First-principles data

crystal	symmetry	functional	electrical resistivity of a square nanowire 8 nm wide at 300 K (r2SCAN) [μΩ cm]
Hf3Ir2Os4Sc3	P-3m1	DFT-r2SCAN	28.1
C3OTi4	Pm-3m	DFT-r2SCAN	30.4
Ac2Ag3Al5	P4mm	DFT-r2SCAN	36.9
B6SZr4	P-6m2	DFT-r2SCAN	32.0
AuCu3KTe2	P4/nmm	DFT-r2SCAN	40.2
ScMgIr2	Fm-3m	DFT-r2SCAN	7.0
HfMoTc2	Fm-3m	DFT-r2SCAN	37.6